PBEsol gives Nb-site Sb impurity at the screw dislocation (b = 1/2⟨111⟩) in Nb in Im3̄m, No. 229 (Burgers vector b = 1/2⟨111⟩, ξ = ⟨111⟩, linear defect density of 1 per 8.5 Å) a distance from Sb to its nearest atom (at the core) of 2.80 Å, a Löwdin charge of Sb (at the core) of 0.00 e, a distance of its best site from the core's centre of 3.2 Å and an excess Voronoi volume of its best site in the clean core of 0.8 %.